| Formula | Space group | Case | Functional | Remark | Result |
|---|---|---|---|---|---|
| cubic BaCaZnMg | F4̄3m | - | r²SCAN | doubtful | dimensionless electron–phonon coupling λ_el-ph 0.706 |
| monoclinic La₂PdSn₃ | Cm | - | GGA-PBEsol | doubtful | dimensionless electron–phonon coupling λ_el-ph 0.534; electronic mean free path ℓ at room temperature 2.539 nm |
| LiPdP | F-43m | on the lattice of CuPdP | r²SCAN | - | dimensionless electron–phonon coupling λ_el-ph 0.723; electronic mean free path ℓ at room temperature 4.914 nm |
| CrB-type HfNi | - | - | r²SCAN | doubtful | dimensionless electron–phonon coupling λ_el-ph 0.394; electronic mean free path ℓ at room temperature 6.387 nm |
| cubic CdLaYAl | F4̄3m | - | r²SCAN | - | dimensionless electron–phonon coupling λ_el-ph 0.374; electronic mean free path ℓ at room temperature 5.132 nm |
| orthorhombic Ta₃MoW₄ | Cmmm | - | r²SCAN | - | dimensionless electron–phonon coupling λ_el-ph 0.207; electronic mean free path ℓ at room temperature 20.64 nm |
| cubic Y₂CuAu | Fm3̄m | - | GGA-PBEsol | - | dimensionless electron–phonon coupling λ_el-ph 0.446; electronic mean free path ℓ at room temperature 5.511 nm |
| orthorhombic Cu₃RhAl₄ | Cmmm | - | r²SCAN | - | dimensionless electron–phonon coupling λ_el-ph 0.273; electronic mean free path ℓ at room temperature 17.89 nm |
| monoclinic Nb₂RuMo | C2/m | - | r²SCAN | - | dimensionless electron–phonon coupling λ_el-ph 0.456; electronic mean free path ℓ at room temperature 7.926 nm |
| orthorhombic Nb₃In | Cmmm | - | GGA-PBEsol | - | dimensionless electron–phonon coupling λ_el-ph 0.843; electronic mean free path ℓ at room temperature 3.395 nm |
| orthorhombic TaMoCuPt | Pmmm | - | r²SCAN | - | dimensionless electron–phonon coupling λ_el-ph 0.695; electronic mean free path ℓ at room temperature 3.949 nm |
| In2GaTe2Se | P-3m1 | +1.5% biaxial strain in the (11-20) plane | GGA-PBEsol | - | dimensionless electron–phonon coupling λ_el-ph 0.815; electronic mean free path ℓ at room temperature 4.669 nm |